Simulation summary

C on O's site with added H near the interface of amorphous Al2O3 on β-Ga2O3(-201), depth 3.4 Å in β-Ga2O3 (from interface 1)
functional: r2SCAN
remark: one site in one model; the passivant doesn't stay bonded at the defect; includes a wider rearrangement of the stack; an unsure charge correction; the same calculation in HSE06 missed its lab check
ε(+5/+3) − E_VBM(β-Ga2O3): 1.37 eV

interstitial H close to the a-SiO2/(-201)-oriented β-Ga2O3 interface, 0.1 Å into the β-Ga2O3 from interface 2, bonded to 1 O at charge +1, bonded to 1 Ga at charge -1
functional: r2SCAN
remark: one site in one model; one charge is only metastable; its depth differs with its charge; the same calculation in HSE06 missed its lab check
ε(+1/-1) − E_VBM(β-Ga2O3): 3.16 eV